Computed values

Task: estimate the DFT-LDA result for neutral V_P (next to 4 Ga) in Ga₅AlP₂As₄ (space group R3, rhombohedral) (24-site supercell, all Δμ = 0 relative to the elemental phases) (remark: doubtful: it includes the strain energy of another functional's geometry).
Answer: formation enthalpy 3.46 eV

Q: What does DFT (PBE) give for neutral V_S in ordered Mg₀.₅Cd₀.₅S (space group R3̄m, rhombohedral) (28-site supercell, all Δμ = 0 relative to the elemental phases)?
A: The formation enthalpy is 2.32 eV.

Q: What does PET-OMat-S+D3(BJ) (machine-learned potential) give for neutral V_I in SbSeI (space group Pnma, orthorhombic) (24-site supercell, all Δμ = 0 relative to the elemental phases)?
A: The formation enthalpy is 2.02 eV.

Q: What does DFT (PBEsol) give for neutral V_Zn in ordered Mg₀.₅Zn₀.₅O (space group P3m1, trigonal) (36-atom supercell at +2% equibiaxial strain parallel to (0001), pure elements as reservoirs)?
A: The formation enthalpy is 5.69 eV.

Q: What does r2SCAN meta-GGA give for neutral V_Nb in NbFeSb (space group F4̄3m, cubic) (24-site supercell, all Δμ = 0 relative to the elemental phases)?
A: The formation enthalpy is 2.80 eV.

Q: What does DFT (PBE) give for neutral Pt_Pd in L10 PdPt (space group P4/mmm, tetragonal) (platinum-rich, 32 atoms/cell) (remark: doubtful: it includes the strain energy of another functional's geometry)?
A: The formation enthalpy is -0.03 eV.

Q: What does DFT (PBE) give for neutral V_Mg in MgGeN₂ (space group R3̄m, rhombohedral) (28-site supercell, all Δμ = 0 relative to the elemental phases)?
A: The formation enthalpy is 4.95 eV.

Task: estimate the PET-OMat-S (machine-learned potential) result for neutral Ca_La in Ca₃La₃Pb₂ (space group R3̄m, rhombohedral) (32-site supercell, all Δμ = 0 relative to the elemental phases).
Answer: formation enthalpy 0.16 eV

Q: What does MACE-MPA-0 (machine-learned potential) give for neutral V_Ga (site 1 of 4) in ordered Ga₀.₈Al₀.₂As (space group Cm, monoclinic) (30-site supercell, all Δμ = 0 relative to the elemental phases)?
A: The formation enthalpy is 2.35 eV.

Task: estimate the MACE-MPA-0 (machine-learned potential) result for a neutral Ca vacancy (6-fold site) in Ca3BAsO3 (space group P63/mmc) (48-atom cell, from the pure elements).
Answer: formation enthalpy 2.10 eV

Task: estimate the SevenNet-l3i5 (machine-learned potential) result for a neutral Pt vacancy in SrPt2 (space group Fd-3m) (24-atom cell, Pt-rich).
Answer: formation enthalpy 1.81 eV

Task: estimate the DFT (PBEsol) result for neutral V_N (site 1 of 8) in ordered Ge₀.₅Si₂.₅N₄ (space group Pm, monoclinic) (28-site supercell, all Δμ = 0 relative to the elemental phases).
Answer: formation enthalpy 4.46 eV

Task: estimate the r2SCAN meta-GGA result for neutral Sn_Si (site 1 of 4) in ordered Sn₀.₂Si₀.₈C (space group R3m, rhombohedral) (40-site supercell, all Δμ = 0 relative to the elemental phases).
Answer: formation enthalpy 2.60 eV

Task: estimate the PET-OMat-S (machine-learned potential) result for neutral V_As (next to 2 Al and 2 Ga) in GaAl₂As₃ (space group Imm2, orthorhombic) (30-site supercell, all Δμ = 0 relative to the elemental phases).
Answer: formation enthalpy 3.38 eV

Task: estimate the rev-vdW-DF2 result for neutral V_Te in MoSeTe (space group P6̄m2, hexagonal) (24-site supercell, all Δμ = 0 relative to the elemental phases).
Answer: formation enthalpy 2.31 eV

Q: What does DFT (PBE) give for a neutral Si-on-C antisite (site 2 of 2) in Si6GeC5 (space group P31m) (36-atom cell, from the pure elements)?
A: The formation enthalpy is 1.83 eV.

Q: What does MACE-MPA-0 (machine-learned potential) give for neutral V_O (next to 5 Mg and 1 Zn) in Mg₂ZnO₃ (space group P2₁/m, monoclinic) (24-site supercell, all Δμ = 0 relative to the elemental phases)?
A: The formation enthalpy is 6.54 eV.

Task: estimate the DFT (PBEsol) result for neutral V_Si (10-fold site) in TiNbSi₄ (space group F222, orthorhombic) (36-site supercell, all Δμ = 0 relative to the elemental phases).
Answer: formation enthalpy 2.72 eV

Task: estimate the PBE+D3(BJ) result for a neutral As-on-In antisite (site 6 of 6) in In2PAs (space group Pm) (24-atom cell, from the pure elements) (remark: doubtful: it includes the strain energy of another functional's geometry).
Answer: formation enthalpy 1.56 eV

Q: What does r2SCAN meta-GGA give for neutral V_Zr in PbFCl-type ZrOS (48-site supercell, all Δμ = 0 relative to the elemental phases)?
A: The formation enthalpy is 11.11 eV.

Task: estimate the DFT (PBE) result for a neutral C vacancy (site 3 of 4) in SnSi5C6 (space group R3) (24-atom cell, from the pure elements).
Answer: formation enthalpy 4.73 eV

Q: What does MACE-MPA-0 (machine-learned potential) give for neutral In_Ga in InGaAlAs₃ (space group Imm2, orthorhombic) (30-site supercell, all Δμ = 0 relative to the elemental phases)?
A: The formation enthalpy is 0.27 eV.

Q: What does r2SCAN meta-GGA give for a neutral H interstitial in Al2O3 (space group R-3) (70-atom cell, O-rich)?
A: The formation enthalpy is 5.02 eV.

Task: estimate the MACE-MPA-0 (machine-learned potential) result for neutral V_Ru in NbRuCuAl (space group Pmmm, orthorhombic) (32-site supercell, all Δμ = 0 relative to the elemental phases) (remark: doubtful: it relaxed to a cell whose proportions differ from the given one's by over 8%).
Answer: formation enthalpy 1.39 eV

Task: estimate the r2SCAN meta-GGA result for a neutral O interstitial in LaBi2O4Cl (space group P4/mmm) (32-atom cell, from the pure elements).
Answer: formation enthalpy 1.66 eV

Task: estimate the MACE-MPA-0 (machine-learned potential) result for neutral Al_Ga in ordered Al₀.₅Ga₀.₅F₃ (space group P4/mmm, tetragonal) (32-site supercell, all Δμ = 0 relative to the elemental phases).
Answer: formation enthalpy -3.79 eV

Task: estimate the DFT (PBEsol) result for neutral V_Zn in B2 TiZn (titanium-rich, 32 atoms/cell).
Answer: formation enthalpy 1.58 eV

Task: estimate the r2SCAN+D3(BJ) result for a neutral Li-on-Hg antisite (14-fold site) in Li4MgHg2Ge (space group R3m) (32-atom cell, from the pure elements).
Answer: formation enthalpy 0.29 eV

Task: estimate the r2SCAN meta-GGA result for neutral In_Ga in InGaO₃ (space group R3c, rhombohedral) (40-site supercell, all Δμ = 0 relative to the elemental phases).
Answer: formation enthalpy 0.93 eV

Q: What does DFT (PBEsol) give for neutral V_Ge in ordered Ge₀.₅Sn₀.₂₅Si₀.₂₅O₂ (space group Immm, orthorhombic) (36-site supercell, all Δμ = 0 relative to the elemental phases)?
A: The formation enthalpy is 11.28 eV.

Task: estimate the WC result for neutral V_In (site 1 of 2) in InGa₂N₃ (space group P3m1, trigonal) (36-site supercell, all Δμ = 0 relative to the elemental phases) (remark: doubtful: it includes the strain energy of another functional's geometry).
Answer: formation enthalpy 6.64 eV

Q: What does WC give for neutral Se_Pb (site 1 of 2) in Pb₃Se₂Te (space group Immm, orthorhombic) (30-site supercell, all Δμ = 0 relative to the elemental phases) (remark: doubtful: it includes the strain energy of another functional's geometry)?
A: The formation enthalpy is 2.01 eV.